Task: estimate the DFT (r2SCAN) result for H_i–Ti_Hf in HfO2 (Pca2_1) (charge 0, C1 symmetry, atom: the defect's H, with 1 O, 1 Ti and 1 Hf as neighbours).
Answer: distance H···O (to the nearest acceptor that the O-H faces) 2.07 Å, distance O···O (to the nearest acceptor that the O-H faces) 2.75 Å and angle O-H···O (to the nearest acceptor that the O-H faces) 125 degrees